1. SrLi2O2 (I41/amd): rigid-ion Morse (force field) lowest optical phonon at the zone centre (negative if imaginary) -134.8 cm⁻¹
2. CdBe2ZnS4 (P3m1, #156): PBEsol lowest optical phonon at the zone centre (negative if imaginary) 45.33 cm⁻¹, mean electronic relative permittivity 5.857, long-wavelength refractive index (mean over directions) 2.420
3. Ag2Mn2TiSe6 (P-31m, #162): MACE-MPA-0 (machine-learned potential) lowest optical phonon at the zone centre (negative if imaginary) 38.70 cm⁻¹
4. K3MnCl5 (I4/mcm, #140): PET-OMat-S (machine-learned potential) lowest optical phonon at the zone centre (negative if imaginary) -33.08 cm⁻¹
5. AlNi7 (P2/m, #10): SevenNet-0 (machine-learned potential) lowest optical phonon at the zone centre (negative if imaginary) 95.40 cm⁻¹
6. C25H20BrNO3 (P1, #1), external pressure of 1.5 GPa: r2SCAN+D3(BJ) (remark: doubtful: the cell isn't fully relaxed) lowest optical phonon at the zone centre (negative if imaginary) 21.82 cm⁻¹
7. Mg2Hg3ZnS6 (P3m1, #156): PET-OMat-S (machine-learned potential) lowest optical phonon at the zone centre (negative if imaginary) 20.77 cm⁻¹
8. ordered Ga0.625Al0.375Sb (Amm2, #38): PET-OMAD-S (machine-learned potential) lowest optical phonon at the zone centre (negative if imaginary) 46.48 cm⁻¹
9. LaNi2Ga (P63/mmc, #194): PBEsol lowest optical phonon at the zone centre (negative if imaginary) 49.47 cm⁻¹
10. Ta2WMoCo8 (P3m1, #156): EAM (force field) lowest optical phonon at the zone centre (negative if imaginary) 53.07 cm⁻¹
11. BaSrAl4O8 (P-31m, #162): SevenNet-l3i5 (machine-learned potential) lowest optical phonon at the zone centre (negative if imaginary) 80.71 cm⁻¹
12. LiAgC2N2 (R-3m): PET-MAD-S 1.6 (machine-learned potential) lowest optical phonon at the zone centre (negative if imaginary) 69.85 cm⁻¹